gas-phase abstraction Rh(MeCp)(chd) + F → Rh(cyclo[C(CH2)CHCHCHCH])(chd) + HF, chd: 1,3-cyclohexadiene; ωB97X-D3(BJ); activation entropy at 298 K and 1 bar relative to the separated reactants on the doublet surface: -142.3 J/(mol K); zero-point energy correction to the activation enthalpy from separated reactants (doublet pathway): -11.1 kJ mol⁻¹
gas-phase protolysis Rh(MeCp)(chd) + HI → Rh(chd)I + MeCpH, MeCpH: 1-methylcyclopentadiene, chd: 1,3-cyclohexadiene; ωB97X-D3(BJ); entropy of activation at 298 K with respect to the free reactants (singlet channel, 1 bar standard state): -148.7 J/(mol K); vibrational zero-point component of Δ‡H on the singlet PES referenced to the separated reactants: 0.1 kJ mol⁻¹
gas-phase abstraction Ru(acac)3 + H → Ru(CH3C(O)CHC(CH2)O)(acac)2 + H2, acac: acetylacetonate; ωB97X-D3(BJ); entropy of activation at 298 K and 1 bar relative to the separated reactants on the triplet path: -96.2 J/(mol K); zero-point correction to the triplet barrier height measured from the separated reactants: -7.5 kJ mol⁻¹
the gas-phase silylation TaI5 + Si2Cl6 → Ta(SiCl3)I4 + SiCl3I; ωB97X-D3(BJ); entropy of activation at 298 K with respect to the free reactants (singlet channel, 1 bar standard state): -203.0 J/(mol K); vibrational zero-point component of Δ‡H on the singlet PES referenced to the separated reactants: 0.5 kJ mol⁻¹